orthorhombic Ta6Nb5Rh in Immm
functional: DFT-r2SCAN
avg. imaginary dielectric constant from band-to-band transitions (800–2500 nm): 42.8
mean absorption cross section per unit volume of a small sphere in water at wavelengths from 700 to 1350 nm: 3.8 μm² per μm³
mean absorption cross section per unit volume of a small sphere in water at wavelengths from 400 to 700 nm: 13.8 μm² per μm³

Nb5W4 in I4/mmm
functional: DFT-r2SCAN
avg. imaginary dielectric constant from band-to-band transitions (800–2500 nm): 39.4
mean absorption cross section per unit volume of a small sphere in water at wavelengths from 700 to 1350 nm: 4.2 μm² per μm³
mean absorption cross section per unit volume of a small sphere in water at wavelengths from 400 to 700 nm: 11.5 μm² per μm³

orthorhombic Tm6Ni2Si in Immm
functional: DFT-r2SCAN
avg. imaginary dielectric constant from band-to-band transitions (800–2500 nm): 39.6
mean absorption cross section per unit volume of a small sphere in water at wavelengths from 700 to 1350 nm: 5.7 μm² per μm³
mean absorption cross section per unit volume of a small sphere in water at wavelengths from 400 to 700 nm: 16.6 μm² per μm³

monoclinic HfZr4C4 in C2/m
functional: DFT-r2SCAN
avg. imaginary dielectric constant from band-to-band transitions (800–2500 nm): 18.1
mean absorption cross section per unit volume of a small sphere in water at wavelengths from 700 to 1350 nm: 6.7 μm² per μm³
mean absorption cross section per unit volume of a small sphere in water at wavelengths from 400 to 700 nm: 13.6 μm² per μm³

Ti2InC MAX phase
functional: DFT-r2SCAN
avg. imaginary dielectric constant from band-to-band transitions (800–2500 nm): 24.5
mean absorption cross section per unit volume of a small sphere in water at wavelengths from 700 to 1350 nm: 5.0 μm² per μm³
mean absorption cross section per unit volume of a small sphere in water at wavelengths from 400 to 700 nm: 13.6 μm² per μm³

orthorhombic ZrTaSb in Pnma
functional: DFT-r2SCAN
avg. imaginary dielectric constant from band-to-band transitions (800–2500 nm): 37.1
mean absorption cross section per unit volume of a small sphere in water at wavelengths from 700 to 1350 nm: 4.9 μm² per μm³
mean absorption cross section per unit volume of a small sphere in water at wavelengths from 400 to 700 nm: 14.2 μm² per μm³

orthorhombic Sc4CoGe8 in Pmm2
functional: DFT-r2SCAN
avg. imaginary dielectric constant from band-to-band transitions (800–2500 nm): 41.5
mean absorption cross section per unit volume of a small sphere in water at wavelengths from 700 to 1350 nm: 5.8 μm² per μm³
mean absorption cross section per unit volume of a small sphere in water at wavelengths from 400 to 700 nm: 12.9 μm² per μm³

Pt5InP in P4/mmm
functional: DFT-r2SCAN
avg. imaginary dielectric constant from band-to-band transitions (800–2500 nm): 34.1
mean absorption cross section per unit volume of a small sphere in water at wavelengths from 700 to 1350 nm: 3.0 μm² per μm³
mean absorption cross section per unit volume of a small sphere in water at wavelengths from 400 to 700 nm: 12.6 μm² per μm³

tetragonal Nb2Se in P4/nmm
functional: r2SCAN+rVV10
avg. imaginary dielectric constant from band-to-band transitions (800–2500 nm): 40.4
mean absorption cross section per unit volume of a small sphere in water at wavelengths from 700 to 1350 nm: 4.3 μm² per μm³
mean absorption cross section per unit volume of a small sphere in water at wavelengths from 400 to 700 nm: 14.0 μm² per μm³

hexagonal Ca4Au5Ge3 in P-6m2
functional: DFT-r2SCAN
avg. imaginary dielectric constant from band-to-band transitions (800–2500 nm): 26.5
mean absorption cross section per unit volume of a small sphere in water at wavelengths from 700 to 1350 nm: 5.83 μm² per μm³
mean absorption cross section per unit volume of a small sphere in water at wavelengths from 400 to 700 nm: 22.0 μm² per μm³

monoclinic Zr4Ga2S in C2/m
functional: DFT-r2SCAN
avg. imaginary dielectric constant from band-to-band transitions (800–2500 nm): 28.1
mean absorption cross section per unit volume of a small sphere in water at wavelengths from 700 to 1350 nm: 5.6 μm² per μm³
mean absorption cross section per unit volume of a small sphere in water at wavelengths from 400 to 700 nm: 15.3 μm² per μm³

tetragonal Sm2InGe2 in P4/mbm
functional: r2SCAN+rVV10
avg. imaginary dielectric constant from band-to-band transitions (800–2500 nm): 25.7
mean absorption cross section per unit volume of a small sphere in water at wavelengths from 700 to 1350 nm: 4.4 μm² per μm³
mean absorption cross section per unit volume of a small sphere in water at wavelengths from 400 to 700 nm: 11.9 μm² per μm³

hexagonal ScZr in P-6m2
functional: DFT-r2SCAN
avg. imaginary dielectric constant from band-to-band transitions (800–2500 nm): 35.2
mean absorption cross section per unit volume of a small sphere in water at wavelengths from 700 to 1350 nm: 5.1 μm² per μm³
mean absorption cross section per unit volume of a small sphere in water at wavelengths from 400 to 700 nm: 14.1 μm² per μm³

trigonal TaNb3Ga2C2 in P3m1
functional: DFT-r2SCAN
avg. imaginary dielectric constant from band-to-band transitions (800–2500 nm): 24.2
mean absorption cross section per unit volume of a small sphere in water at wavelengths from 700 to 1350 nm: 5.9 μm² per μm³
mean absorption cross section per unit volume of a small sphere in water at wavelengths from 400 to 700 nm: 10.7 μm² per μm³

hexagonal Y4GaN3 in P6_3/mmc
functional: DFT-r2SCAN
avg. imaginary dielectric constant from band-to-band transitions (800–2500 nm): 13.2
mean absorption cross section per unit volume of a small sphere in water at wavelengths from 700 to 1350 nm: 11.3 μm² per μm³
mean absorption cross section per unit volume of a small sphere in water at wavelengths from 400 to 700 nm: 23.1 μm² per μm³

monoclinic La3Mg7Ir4 in C2/m
functional: DFT-r2SCAN
avg. imaginary dielectric constant from band-to-band transitions (800–2500 nm): 43.5
mean absorption cross section per unit volume of a small sphere in water at wavelengths from 700 to 1350 nm: 5.1 μm² per μm³
mean absorption cross section per unit volume of a small sphere in water at wavelengths from 400 to 700 nm: 15.9 μm² per μm³

Sc3GeTe2 in R-3m
functional: DFT-r2SCAN
avg. imaginary dielectric constant from band-to-band transitions (800–2500 nm): 7.6
mean absorption cross section per unit volume of a small sphere in water at wavelengths from 700 to 1350 nm: 5.0 μm² per μm³
mean absorption cross section per unit volume of a small sphere in water at wavelengths from 400 to 700 nm: 15.4 μm² per μm³

hexagonal Sc5Si3 in P6_3/mcm
functional: DFT-r2SCAN
avg. imaginary dielectric constant from band-to-band transitions (800–2500 nm): 22.5
mean absorption cross section per unit volume of a small sphere in water at wavelengths from 700 to 1350 nm: 4.5 μm² per μm³
mean absorption cross section per unit volume of a small sphere in water at wavelengths from 400 to 700 nm: 16.2 μm² per μm³

rhombohedral Fe5Co4Ge in R-3m
functional: DFT-r2SCAN
avg. imaginary dielectric constant from band-to-band transitions (800–2500 nm): 34.1
mean absorption cross section per unit volume of a small sphere in water at wavelengths from 700 to 1350 nm: 5.1 μm² per μm³
mean absorption cross section per unit volume of a small sphere in water at wavelengths from 400 to 700 nm: 13.1 μm² per μm³

Ti2NbBi in P4/mmm
functional: DFT-r2SCAN
avg. imaginary dielectric constant from band-to-band transitions (800–2500 nm): 34.7
mean absorption cross section per unit volume of a small sphere in water at wavelengths from 700 to 1350 nm: 4.05 μm² per μm³
mean absorption cross section per unit volume of a small sphere in water at wavelengths from 400 to 700 nm: 11.2 μm² per μm³

triclinic Pd13Se2 in P-1
functional: DFT-r2SCAN
avg. imaginary dielectric constant from band-to-band transitions (800–2500 nm): 58.7
mean absorption cross section per unit volume of a small sphere in water at wavelengths from 700 to 1350 nm: 3.9 μm² per μm³
mean absorption cross section per unit volume of a small sphere in water at wavelengths from 400 to 700 nm: 17.2 μm² per μm³

tetragonal ThAu2Si2 in I4/mmm
functional: DFT-r2SCAN
avg. imaginary dielectric constant from band-to-band transitions (800–2500 nm): 26.5
mean absorption cross section per unit volume of a small sphere in water at wavelengths from 700 to 1350 nm: 5.1 μm² per μm³
mean absorption cross section per unit volume of a small sphere in water at wavelengths from 400 to 700 nm: 12.2 μm² per μm³

orthorhombic ScAuAl2 in Cmcm
functional: DFT-r2SCAN
avg. imaginary dielectric constant from band-to-band transitions (800–2500 nm): 27.0
mean absorption cross section per unit volume of a small sphere in water at wavelengths from 700 to 1350 nm: 4.0 μm² per μm³
mean absorption cross section per unit volume of a small sphere in water at wavelengths from 400 to 700 nm: 13.4 μm² per μm³

Pd32Ga3Te9 in R3
functional: DFT-r2SCAN
avg. imaginary dielectric constant from band-to-band transitions (800–2500 nm): 52.3
mean absorption cross section per unit volume of a small sphere in water at wavelengths from 700 to 1350 nm: 5.3 μm² per μm³
mean absorption cross section per unit volume of a small sphere in water at wavelengths from 400 to 700 nm: 20.4 μm² per μm³